Computed values

| Formula | Symmetry | Case | Functional | Total magnetic moment per atom [μB per atom] |
|---|---|---|---|---|
| NiCu5 | P-3m1 | (10-10) surface, 6.5 Å film | DFT (r2SCAN) | 0.09 |
| La$_2$CoNiO$_6$(11$\bar{2}$0) slab | #148 | t$_{film}$ = 8.1 Å | DFT (r2SCAN) | 0.41 |
| Cu$_8$Al | - | (100) surface slab, film thickness ~8 Å, {110}-oriented with respect to the parent cubic axes, Co in place of the outermost Cu | DFT (r2SCAN) | 0.64 |
| Pb2TaRuO6 | R-3 | (11-20) surface, 8.5 Å film | hybrid DFT (HSE06) | 0.10 |
| SmCo2Ge2(101) | I4/mmm | 3.7-Å-thick slab | PBEsol+SOC | 1.34 |
| WV$_2$IrO$_8$(010) slab | #44 | t$_{film}$ = 9.9 Å | hybrid DFT (HSE06) | 0.19 |
| TaCo2In | Fm-3m | (110) surface, 4.3 Å film | DFT (r2SCAN) | 0.50 |
| Fe$_5$Ni$_6$Ge | - | (001) surface slab, ≈10-Å-thick layer with the outermost Fe substituted by Cr, indices in the ordered crystal's lattice basis | DFT (r2SCAN) | 1.67 |
| W4Mn3Cr5Ge2Si2 | Fmm2 | - | mBEEF | 0.67 |
| CrAlF$_6$(11$\bar{2}$0) slab | #148 | t$_{film}$ = 12.4 Å | DFT (r2SCAN) | 0.38 |
| K2MnH6(110) | Fm-3m | 5.7-Å-thick slab | DFT-LDA | 0.33 |
| Mn3Co3Si2 | R3m | (11-20) surface, 7.9 Å film | HSE03 | 1.88 |